Simulation summary

PBEsol on HSE06 geometries predicts that B on Ga's site next to F on N's site in wurtzite GaN (P63mc) (charge +1, spin 1/2, about C1 symmetry, nucleus: Ga with 3 N at 1.95 to 1.96 Å, with the most spin) (remark: this charge is never the stable one; the isotropic part lacks core polarization) has an isotropic ⁶⁹Ga hyperfine coupling a of 1839 MHz and an axial ⁶⁹Ga hyperfine coupling b (A∥ = a + 2b) of 68.1 MHz.